DFT results

a-InGaZnO (In:Ga:Zn = 2:1:2), O atom (of a hydroxyl; neighbours In at 2.10 Å (which has 6 O), Zn at 2.15 Å (5 O), In at 2.38 Å (5 O); H at 1.003 Å; 1.0 Å from the defect) at an O vacancy holding two H (charge +2; as one H on metal and a hydroxyl; the missing O was bonded to 2 In and 2 Zn; nearest metals In at 2.2 Å, In at 2.6 Å, Zn at 2.7 Å, Zn at 3.0 Å and In at 3.8 Å) by r²SCAN (remark: such values missed their lab check; a learned potential made the glass; the structure isn't a minimum in HSE06; the sign means little, as η is near 1) -> NQCC C_Q for ¹⁷O 4.30 MHz, quadrupolar asymmetry parameter η_Q 0.95
amorphous InGaZnO4 of low density (5.53 g/cm³), O atom (bonded to 2 In and 3 Zn; 3.34 Å from the defect) at interstitial H (charge +1; as a hydroxyl; nearest metals Ga at 2.4 Å, Ga at 2.6 Å, Zn at 2.6 Å, Zn at 2.9 Å and Ga at 3.0 Å) by HSE06 on r2SCAN geometries (remark: such values missed their lab check; a learned potential made the glass) -> NQCC C_Q for ¹⁷O -1.37 MHz
a-InGaZnO (In:Ga:Zn = 1:1:2), O atom (bonded to 1 In, 1 Ga and 2 Zn; 3.23 Å from the defect) at interstitial H (charge -1; as H on metal; nearest metals Zn at 1.7 Å, Zn at 1.9 Å, In at 2.2 Å, Zn at 2.7 Å and Ga at 3.5 Å) by r²SCAN (remark: such values missed their lab check; a learned potential made the glass; usually not the lowest form at this charge) -> NQCC C_Q for ¹⁷O 3.71 MHz, quadrupolar asymmetry parameter η_Q 0.48
a-InGaZnO (In:Ga:Zn = 5:1:6), O atom (bonded to 4 Zn; 3.60 Å from the defect) at interstitial H (charge -1; as a hydroxyl; nearest metals Zn at 2.3 Å, Zn at 2.3 Å, Zn at 2.5 Å, In at 2.6 Å and Ga at 2.7 Å) by HSE06 on r2SCAN geometries (remark: such values missed their lab check; a learned potential made the glass; it may ionize in a larger cell; metals trap two of the electrons, and in HSE06 such forms are almost never as stable as charge +1; includes a lasting rearrangement of the glass) -> NQCC C_Q for ¹⁷O 1.90 MHz
amorphous ternary oxide containing indium and gallium in a mole ratio of 1 to 2, O atom (bonded to 1 In and 3 Ga; 3.96 Å from the defect) at interstitial H (charge +1; as a hydroxyl; nearest metals Ga at 2.4 Å, Ga at 2.5 Å, In at 2.6 Å, In at 2.9 Å and In at 3.1 Å) by HSE06 on r2SCAN geometries (remark: such values missed their lab check; a learned potential made the glass) -> NQCC C_Q for ¹⁷O 4.93 MHz
a-InGaZnO (In:Ga:Zn = 4:2:3), O atom (bonded to 2 In and 2 Zn at 1.90 to 2.48 Å), no defects, quench #6 by LAK on r2SCAN geometries (remark: such values missed their lab check; a learned potential made the glass) -> NQCC C_Q for ¹⁷O 2.09 MHz
a-InGaZnO (In:Ga:Zn = 3:1:2), O atom (neighbours Ga at 1.83 Å (which has 4 O), Zn at 1.98 Å (4 O), In at 2.16 Å (5 O), In at 2.57 Å (5 O); 3.87 Å from the defect) at an O vacancy (charge +2; the missing O was bonded to 3 In and 1 Zn; nearest metals Zn at 1.9 Å, In at 2.3 Å, In at 2.4 Å, In at 2.6 Å and In at 3.4 Å) by LAK on r2SCAN geometries (remark: such values missed their lab check; a learned potential made the glass; includes a lasting rearrangement of the glass) -> NQCC C_Q for ¹⁷O -3.53 MHz, quadrupolar asymmetry parameter η_Q 0.40
a-InGaZnO (In:Ga:Zn = 1:2:1), O atom (bonded to 1 In and 2 Ga at 1.86 to 2.20 Å), no defects, quench #2 by LAK on r2SCAN geometries (remark: such values missed their lab check; a learned potential made the glass) -> NQCC C_Q for ¹⁷O 5.58 MHz
a-InGaZnO (In:Ga:Zn = 4:1:1), O atom (bonded to 3 In and 1 Zn at 2.09 to 2.28 Å), no defects, quench #4 by HSE06 on r2SCAN geometries (remark: such values missed their lab check; a learned potential made the glass) -> NQCC C_Q for ¹⁷O 1.54 MHz
a-InGaZnO (In:Ga:Zn = 2:1:1), O atom (bonded to 1 In, 1 Ga and 1 Zn; 3.88 Å from the defect) at interstitial H (charge -1; as a hydroxyl; nearest metals In at 2.5 Å, In at 2.7 Å, Zn at 2.7 Å, In at 2.8 Å and Ga at 3.0 Å) by r²SCAN (remark: such values missed their lab check; a learned potential made the glass; metals trap two of the electrons, and in HSE06 such forms are almost never as stable as charge +1; includes a lasting rearrangement of the glass) -> NQCC C_Q for ¹⁷O 5.53 MHz, quadrupolar asymmetry parameter η_Q 0.01
amorphous ternary oxide containing indium and zinc in a mole ratio of 1 to 2, O atom (bonded to 1 In and 3 Zn; 3.58 Å from the defect) at an O vacancy holding one H (charge +1; as H on metal; the missing O was bonded to 2 In and 2 Zn; nearest metals Zn at 2.0 Å, Zn at 2.1 Å, In at 2.1 Å, In at 2.4 Å and Zn at 3.4 Å) by r²SCAN (remark: such values missed their lab check; a learned potential made the glass) -> NQCC C_Q for ¹⁷O 2.62 MHz, quadrupolar asymmetry parameter η_Q 0.12
amorphous ternary oxide containing indium and gallium in a mole ratio of 1 to 1, O atom (bonded to 1 In and 2 Ga at 1.81 to 2.24 Å), no defects, quench #2 by HSE06 on r2SCAN geometries (remark: such values missed their lab check; a learned potential made the glass) -> NQCC C_Q for ¹⁷O 5.17 MHz
amorphous In-Ga-Zn oxide (In:Ga:Zn = 3:2:1), O atom (bonded to 3 In; 3.13 Å from the defect) at an O vacancy holding one H (charge -1; as H on metal; the missing O was bonded to 2 In, 1 Ga and 1 Zn; nearest metals Ga at 2.1 Å, In at 2.1 Å, Zn at 2.4 Å, In at 2.5 Å and In at 3.6 Å) by HSE06 on r2SCAN geometries (remark: such values missed their lab check; a learned potential made the glass; metals trap two of the electrons, and in HSE06 such forms are almost never as stable as charge +1; includes a lasting rearrangement of the glass) -> NQCC C_Q for ¹⁷O 4.79 MHz
a-InGaZnO (In:Ga:Zn = 1:3:2), O atom (bonded to 2 In, 1 Ga and 1 Zn at 1.94 to 2.25 Å), no defects, quench #1 by r2SCAN with semicore states (remark: such values missed their lab check; a learned potential made the glass) -> NQCC C_Q for ¹⁷O 2.39 MHz
amorphous ternary oxide containing indium and zinc in a mole ratio of 1 to 3, O atom (of a hydroxyl; neighbours Zn at 1.93 Å (which has 4 O), Zn at 2.06 Å (3 O), In at 2.34 Å (6 O); H at 0.983 Å; 0.98 Å from the defect) at interstitial H (charge -1; as a hydroxyl; nearest metals Zn at 2.2 Å, Zn at 2.4 Å, Zn at 2.4 Å, In at 2.6 Å and Zn at 2.7 Å) by LAK on r2SCAN geometries (remark: such values missed their lab check; a learned potential made the glass; it may ionize in a larger cell; metals trap two of the electrons, and in HSE06 such forms are almost never as stable as charge +1; includes a lasting rearrangement of the glass) -> NQCC C_Q for ¹⁷O -5.87 MHz, quadrupolar asymmetry parameter η_Q 0.22
amorphous In-Ga-Zn oxide (In:Ga:Zn = 2:3:1), O atom (neighbours Ga at 1.90 Å (which has 4 O), Ga at 1.93 Å (5 O), Ga at 1.94 Å (5 O), Ga at 2.31 Å (4 O); 2.61 Å from the defect) at interstitial H (charge -1; as H on metal; nearest metals Ga at 1.6 Å, Zn at 1.7 Å, Ga at 2.5 Å, Ga at 3.0 Å and In at 3.0 Å) by LAK on r2SCAN geometries (remark: such values missed their lab check; a learned potential made the glass; usually not the lowest form at this charge; includes a lasting rearrangement of the glass) -> NQCC C_Q for ¹⁷O 3.67 MHz, quadrupolar asymmetry parameter η_Q 0.53